First-principles data

1. monoclinic HfO2 (space group P21/c), Zr on Hf's site next to interstitial Cu, charge -1, atom: O with 1 Cu at 2.02 Å, 2 Hf at 2.08 to 2.15 Å, 1 Zr at 2.17 Å and 1 O at 2.55 Å, 2.0 Å from the defect: HSE06 ΔSCF on r²SCAN geometries (remark: such values missed their lab check) oxygen 1s core-electron binding energy minus its value at the same site in the defect-free lattice -0.43 eV, O 1s core-level binding energy shift relative to the average over O sites in the perfect crystal -0.69 eV